Calculated properties

Within r2SCAN on HSE06 geometries, a substitutional S impurity at the O site adjacent to a substitutional S impurity at the O site (SO–SO) in β-gallia (C2/m) (charge +1, spin 1/2, on the O site with 3 Ga at a mean 1.91 Å and the O site with 3 Ga at a mean 1.91 Å, about Ci symmetry, nucleus: Ga with 5 O at 1.93 to 2.09 Å and 1 S at 2.36 Å, 2.36 Å from the atom with the most spin, mean of 2 alike) (remark: this charge is never the stable one; the isotropic part lacks core polarization; in a test radical the isotropic part was over 25% off the all-electron value) is found to have an isotropic ⁶⁹Ga hyperfine coupling a of 206 MHz and an axial ⁶⁹Ga hyperfine coupling b (A∥ = a + 2b) of 15.7 MHz. Within r2SCAN on HSE06 geometries, Os on Ga's site in wurtzite GaN (P63mc) (charge 0, spin 1/2, about Cs symmetry, nucleus: Ga with 4 N at 1.93 to 1.95 Å, 3.13 Å from the atom with the most spin, mean of 2 alike) (remark: the isotropic part lacks core polarization; in a test radical the isotropic part was over 25% off the all-electron value) is found to have an isotropic ⁶⁹Ga hyperfine coupling a of -54.3 MHz and an axial ⁶⁹Ga hyperfine coupling b (A∥ = a + 2b) of 3.67 MHz. A substitutional Mg impurity at the Ga site adjacent to a substitutional Zn impurity at the Ga site (MgGa–ZnGa) in gallium(III) phosphide (charge -1, spin 1/2, about Cs symmetry, nucleus: Ga with 4 P at 2.32 to 2.37 Å, 2.32 Å from the atom with the most spin, mean of 2 alike) was studied in DD-PBE0 on HSE06 geometries (remark: probably depends on the cell's size; the isotropic part lacks core polarization), where its isotropic ⁶⁹Ga hyperfine coupling a equals -34.5 MHz and its axial ⁶⁹Ga hyperfine coupling b (A∥ = a + 2b) equals -0.94 MHz. Within r2SCAN on HSE06 geometries, a substitutional C impurity at the O site adjacent to a substitutional Ga impurity at the Al site (CO–GaAl) in alpha-aluminium oxide (charge 0, spin 1, about C1 symmetry, nucleus: Ga with 1 C at 1.90 Å and 5 O at 1.90 to 2.11 Å, part of the defect, 1.9 Å from the atom with the most spin) (remark: the isotropic part lacks core polarization; in a test radical the isotropic part was over 25% off the all-electron value) is found to have an isotropic ⁶⁹Ga hyperfine coupling a of -59.8 MHz and an axial ⁶⁹Ga hyperfine coupling b (A∥ = a + 2b) of 6.01 MHz. Within PBEsol on HSE06 geometries, Ga on As's site next to N on As's site in zinc-blende GaAs (F-43m) (charge 0, spin 1, about Cs symmetry, nucleus: Ga with 4 Ga at 2.44 to 2.59 Å, part of the defect and with the most spin) (remark: the ground state is unsure; the isotropic part lacks core polarization) is found to have an isotropic ⁶⁹Ga hyperfine coupling a of -18.6 MHz and an axial ⁶⁹Ga hyperfine coupling b (A∥ = a + 2b) of -33.0 MHz.